Q: What does r²SCAN give for a H_i center in zinc-blende ZnSe (μ_tot(q = 0) = 1 μB, μ_tot(q = -1) = 0 μB) (remark: one charge is never the lowest (negative U))?
A: The ΔQ (0/-1) is 7.98 amu^½ Å and the largest atom displacement on changing charge state, 0/-1 is 0.61 Å.

Task: estimate the r2SCAN+rVV10 result for the etch step *RuF + *F → RuF2(g) (the Ru is an adatom, and takes F from the terrace) on RuAl(110) with 4.0 F per nm² on its terrace (1.00 nm^2 surface supercell) (remark: not checked against measurements; r2SCAN+rVV10's magnetism here may be an artefact; the open-shell product is less sure).
Answer: reaction energy to the separated products 4.51 eV and negative of the adsorption energy of the gaseous product in its most stable adsorbed form found 4.38 eV

Q: What does RPBE on r2SCAN geometries give for Os migration by the vacancy mechanism in TiSi2 in Fddd (on Ti's site, paired with a vacancy of Ti, axes a < b < c, rich limits set by the pure elements or spontaneous vacancies, ignoring other compounds) (remark: the same calculation in r2SCAN missed its lab check; diffusion in real samples may be far faster)?
A: The activation energy of diffusion with equilibrium vacancies, Ti-rich is 7.59 eV and the activation energy of diffusion with equilibrium vacancies, Si-rich is 6.04 eV.

Task: estimate the HSE result for Vac_Ga-Sc_Ga in wurtzite GaN in P63mc (charge -2, spin 1/2, about C1 symmetry, nucleus: Ga with 4 N at 1.92 to 1.96 Å, 1.92 Å from the atom with the most spin, the higher in isotropic coupling's size of 2 such).
Answer: ⁶⁹Ga quadrupole coupling constant 14.1 MHz, EFG asymmetry parameter η 0.20, spin density integrated over the atom's Voronoi cell -0.005 electrons, s-projected spin magnetization within the atom's PAW sphere -0.006 electrons, p-orbital spin population in the atom's PAW sphere -0.011 electrons and d-orbital spin population in the atom's PAW sphere 0.009 electrons

Q: What does r2SCAN ΔSCF on r2SCAN+rVV10 geometries give for a C atom (bonded to H and 2 C; one of 2 alike) of intact adsorbed ScCp3 on pristine copper (111) substrate (areal coverage of 1.14 per square nanometer) (remark: not checked against measurements; partly dissociated, with a bond stretched by over 18%)?
A: The core-level C 1s binding-energy shift (relative to C bonded to H, 2 C and Sc in gaseous ScCp3, after adding the adsorbate-free surface's work function) is -0.53 eV, the initial-state part of the C 1s shift (relative to C bonded to H, 2 C and Sc in gaseous ScCp3, after adding the adsorbate-free surface's work function) is 1.85 eV and the final-state (screening) part of the C 1s shift (relative to C bonded to H, 2 C and Sc in gaseous ScCp3, after adding the adsorbate-free surface's work function) is -2.38 eV.

Q: What does DD-PBE0 on HSE06 geometries give for Ti_Hf-N_O in HfO2 in Pca21 (charge 0, spin 1/2, on the O site with 3 Hf at a mean 2.10 Å, about C1 symmetry, nucleus: Hf with 6 O at 2.03 to 2.24 Å and 1 N at 2.26 Å, 2.26 Å from the atom with the most spin) (remark: hardly checked against measurements for such a metal; this charge is never the stable one; the electron may be partly the host's own; the isotropic part lacks core polarization)?
A: The Hf-177 isotropic HFCC is -15.8 MHz and the ¹⁷⁷Hf anisotropic hyperfine parameter b (A∥ = a + 2b) is -0.34 MHz.

Q: What does ωB97M-V/SMD//B3LYP-D4 with no outer waters give for [Cd(C6H5O7)(OH)(H2O)]2- (solvent: water) (roughly trigonal bipyramidal, singlet, ligand bound by 1 alcohol OH and 2 carboxyl O, protonated at coordinated alcohol O; ligand, in any protonation state: citrate)?
A: The IAO partial charge of Cd is 1.55 e, the q(citrate), IAO is -2.76 e, the IAO fragment charge of the hydroxido ligand is -0.80 e, the IAO charge on the water ligand is 0.01 e and the partial charge on the most positive H atom from intrinsic atomic orbital analysis is 0.421 e.

Q: What does r2SCAN+rVV10 on rev-vdW-DF2 geometries give for an ordered monolayer of the phosphonic acid C4H11O3P (R-PO(OH)2 → RPO3H* + ½ H2, R = butyl) on pristine (0001) facet of Re (4.36 molecules/nm², 2 per cell) (remark: not checked against measurements)?
A: The ΔE_rxn per molecule (vs uncoated surface + gas, negative if favourable) is -2.79 eV and the substrate work function before coating is 5.17 eV.

Q: What does LAK on r2SCAN+rVV10 geometries give for 2H-WSe2 (P63/mmc) with a substitutional O_Se density of 3.2×10²⁰ cm⁻³ (1% of the Se sublattice) (periodically doped bulk layered solid, neutral dopants, cell held at the pristine r2SCAN+rVV10 size and shape, no spin-orbit interaction) (remark: the same calculation in HSE06 missed its lab check)?
A: The calculated Δ(E_C − E_V) on doping for the host-like band edges is -0.003 eV.

Task: estimate the HISS result for P_Si-C_Si in 4H-SiC (Si_k–Si_k site pair, M(q = +1) = 0 μ_B, M(q = 0) = 1 μ_B) (remark: one charge is never the lowest (negative U); such values missed their lab check).
Answer: lattice relaxation energy in charge state +1, starting from the relaxed structure of charge state 0 1.36 eV, HR factor, q = +1, starting at the q = 0 geometry 18, effective phonon energy at charge +1, +1/0 configuration coordinate 74 meV, effective phonon energy at charge 0, +1/0 configuration coordinate 49 meV and PL FWHM (0 K, hole capture, initial charge 0) 0.39 eV

Q: What does GGA-PBEsol give for a substrate-free layer, 3 nm thick, parallel to the (111) plane of Co in Fm-3m (number of atomic layers: 15, T: 300 K, transport axis: [10-1]) (remark: not checked against measurements)?
A: The Sharvin conductance per unit width with E_F shifted by -0.2 eV is 46.7 G₀/nm, the Sharvin conductance per unit width with E_F shifted by -0.1 eV is 48.6 G₀/nm, the Sharvin conductance per unit width with E_F shifted by +0.1 eV is 52.8 G₀/nm and the Sharvin conductance per unit width with E_F shifted by +0.2 eV is 55.8 G₀/nm.

Task: estimate the rev-vdW-DF2 result for the band of the symmetric Ge-H stretch of GeH3 bonded to Ge (one mode per cell) at the reacting site after the step GeH4(g) → GeH3* + H* (at two bonded surface atoms (bare Ge and bare Ge)) on otherwise H-terminated Si(110) (supercell cross-section 1.3 nm²) (remark: not checked against measurements; the product may have lower forms).
Answer: out-of-plane IR intensity per cell 44 km/mol

Task: estimate the PBE0-D3(BJ)/SMD//B3LYP-D4 result for Si-O bond breaking in Si(OH)3-OSi(CH3)3 by water attack in aqueous solution, as a cluster model of a silylated oxide or low-k film (alt. to lowest path found, associative mechanism, pure H₂O, 3 additional explicit H₂O) (remark: this method missed its lab check).
Answer: activation free energy at 25 °C (largest rise from the reactants or any earlier minimum) 97.4 kJ/mol

Task: estimate the binary-encounter-Bethe (BEB) theory on G0W0 levels//ωB97X-D3(BJ) result for gaseous SiF2(SH) (name: difluoro(sulfanyl)silicon) (remark: this method missed its lab check).
Answer: peak value of the total electron ionisation cross-section Q_ion 8.68 Å²

Q: What does r2SCAN+rVV10 give for single Ca atom on unsupported 1H-phase WSe2 monolayer with a pore left by removing one W and its full shell of six Se (at its adsorption site)?
A: The Ca Bader charge is 1.49 e, the local magnetic moment on the Ca atom from Hirshfeld partitioning is 0.00 μ_B, the total magnetisation is 0.0 μ_B, the shortest Ca–Se distance d_min is 3.23 Å and the shortest Ca–W distance d_min is 3.52 Å.

Q: What does HSE give for a Sc_Y center in cubic Y2O3 (most stable geometry for each charge state) (remark: not checked against measurements)?
A: The trap level E_t − E_v (0/1-) is 5.44 eV, the d(E_T − E_V)/dp, 0/-1 level is 21 meV/GPa and the ∂(E_CBM − ε(0/-1))/∂P is 8 meV/GPa.